Simulation summary

HfNb₃C₄ (Pm3̄m, cubic) by r²SCAN → density of states within about 0.2 eV of the Fermi level 0.306 states/eV per atom
ZrTa₂Ru₃ (P4/mmm, tetragonal) by optB88-vdW → density of states within about 0.2 eV of the Fermi level 0.859 states/eV per atom
Zr₂TiC (P6̄m2, hexagonal) by r²SCAN → density of states within about 0.2 eV of the Fermi level 0.575 states/eV per atom
Ta3TiRh2 (P4mm) by HSE06 → density of states within about 0.2 eV of the Fermi level 0.552 states/eV per atom
VMoS4 (Pm), on the lattice of ZrMoS4 by SCAN+rVV10 → density of states within about 0.2 eV of the Fermi level 0.453 states/eV per atom
WPt₂Cu (P4/mmm, tetragonal), (100) biaxial strain, ε = -1.5% by PBEsol → density of states within about 0.2 eV of the Fermi level 0.445 states/eV per atom, mean Fermi velocity 5.491 10⁵ m/s, energy relative to the unstrained cell 9.286 meV/atom, mean in-plane stress, positive in tension -7.243 GPa
TiNbAl₆ (P4/mmm, tetragonal) by vdW-DF3-opt1 → density of states within about 0.2 eV of the Fermi level 0.291 states/eV per atom
Zn₂BC₂ (I4/mmm, tetragonal) by r²SCAN → density of states within about 0.2 eV of the Fermi level 0.141 states/eV per atom
LaYCo (Immm, orthorhombic), +1.6% axial strain in the [100] direction by PBEsol → density of states within about 0.2 eV of the Fermi level 0.960 states/eV per atom, energy relative to the unstrained cell 1.513 meV/atom, uniaxial stress, positive in tension 1.211 GPa
CaPd₂Sn (P4/mmm, tetragonal) by r2SCAN+SOC → density of states within about 0.2 eV of the Fermi level 0.339 states/eV per atom, mean Fermi velocity 7.079 10⁵ m/s
Nb₈Mn (I4/mmm, tetragonal) by rev-vdW-DF2 → density of states within about 0.2 eV of the Fermi level 1.186 states/eV per atom
Pb4GeSn3 (P-43m) by PBEsol → density of states within about 0.2 eV of the Fermi level 0.178 states/eV per atom
Co2Si3 (P-3m1) by PBEsol → density of states within about 0.2 eV of the Fermi level 0.305 states/eV per atom, Drude plasma energy (mean over directions) 3.085 eV, Drude plasma energy (in the basal plane) 3.143 eV, Drude plasma energy (along c) 2.965 eV, resistivity times mean free path, ρλ (mean over directions) 22.26 10⁻¹⁶ Ω m², resistivity times mean free path, ρλ (in the basal plane) 22.75 10⁻¹⁶ Ω m²
Au₂HgGeS₂Te₂ (Fmm2, orthorhombic) by WC → density of states within about 0.2 eV of the Fermi level 0.106 states/eV per atom
TiNiCuAl (F4̄3m, cubic) by PBEsol → density of states within about 0.2 eV of the Fermi level 0.511 states/eV per atom, mean Fermi velocity 3.154 10⁵ m/s, shear modulus (Hill average) 67.91 GPa, Young's modulus (Hill average) 179.2 GPa, elastic constant C11 209.9 GPa, elastic constant C12 143.3 GPa
Sc2CuAl3 (R-3m) by BEEF-vdW → density of states within about 0.2 eV of the Fermi level 0.789 states/eV per atom
Ta2CoP (Amm2) by PBEsol → density of states within about 0.2 eV of the Fermi level 0.904 states/eV per atom, mean Fermi velocity 2.815 10⁵ m/s, shear modulus (Hill average) 86.52 GPa, Young's modulus (Hill average) 232.9 GPa, Drude plasma energy (mean over directions) 4.142 eV, resistivity times mean free path, ρλ (mean over directions) 9.384 10⁻¹⁶ Ω m²
TaTiCN (R3m, rhombohedral) by r²SCAN → density of states within about 0.2 eV of the Fermi level 0.327 states/eV per atom, mean Fermi velocity 6.750 10⁵ m/s, Drude plasma energy (mean over directions) 6.800 eV, Drude plasma energy (in the basal plane) 7.498 eV, Drude plasma energy (along c) 5.126 eV, resistivity times mean free path, ρλ (mean over directions) 8.377 10⁻¹⁶ Ω m²
ScZrSi₂Bi₂ (P4mm, tetragonal) by r2SCAN+SOC → density of states within about 0.2 eV of the Fermi level 0.528 states/eV per atom
MgY₂Ni₂ (Immm, orthorhombic), 1.5 GPa by r²SCAN → density of states within about 0.2 eV of the Fermi level 0.707 states/eV per atom
La₂CoNiSe₆ (R3̄, rhombohedral) by PBEsol → density of states within about 0.2 eV of the Fermi level 0.601 states/eV per atom, shear modulus (Hill average) 18.95 GPa, Young's modulus (Hill average) 53.19 GPa, elastic constant C11 129.1 GPa, elastic constant C12 90.57 GPa, elastic constant C13 72.12 GPa
ZrPt₂SSe₅ (P3m1, trigonal), +0.75% axial strain in the [0001] direction by HSE06+D3(BJ) → density of states within about 0.2 eV of the Fermi level 0.095 states/eV per atom, energy relative to the unstrained cell 0.164 meV/atom, uniaxial stress, positive in tension 0.364 GPa
HfZrGeN (P6̄m2, hexagonal) by r2SCAN-L → density of states within about 0.2 eV of the Fermi level 0.391 states/eV per atom
RhSn₂ (Fm3̄m, cubic) by r²SCAN → density of states within about 0.2 eV of the Fermi level 0.362 states/eV per atom, mean Fermi velocity 8.924 10⁵ m/s, Drude plasma energy (mean over directions) 6.176 eV, resistivity times mean free path, ρλ (mean over directions) 12.23 10⁻¹⁶ Ω m²
Ta2Hf3VC3 (P3m1) by BEEF-vdW → density of states within about 0.2 eV of the Fermi level 0.770 states/eV per atom
YNi₄Al (Cmmm, orthorhombic) by HSE06 → density of states within about 0.2 eV of the Fermi level 0.332 states/eV per atom
L12 MnPt₃ by LDA (VWN) → density of states within about 0.2 eV of the Fermi level 0.876 states/eV per atom, mean Fermi velocity 3.833 10⁵ m/s, spin polarisation near the Fermi level 30.38 %, largest spin moment on one atom 3.699 μB; vs experimental value: ordered moment = 3.64 μB (Cu3Au type, for Mn)
BaPdAlSi₂ (I4̄m2, tetragonal) by BEEF-vdW → density of states within about 0.2 eV of the Fermi level 0.291 states/eV per atom
MgCuZn2Se4 (I-42m) by MS0 (remark: doubtful: the average over energy may be far from the value at the Fermi level itself, and can even change the other way) → density of states within about 0.2 eV of the Fermi level 0.658 states/eV per atom
Hf2MoAl3 (R-3m) by AM05 → density of states within about 0.2 eV of the Fermi level 0.668 states/eV per atom
Al₄BP₄Sb (R3m, rhombohedral), 3 GPa by HSE12 → density of states within about 0.2 eV of the Fermi level 0.027 states/eV per atom
ScTe (scandium monotelluride) (P6₃/mmc, hexagonal), (0001) biaxial strain, ε = +0.8% by PBEsol → density of states within about 0.2 eV of the Fermi level 0.549 states/eV per atom, energy relative to the unstrained cell 0.788 meV/atom, mean in-plane stress, positive in tension 0.634 GPa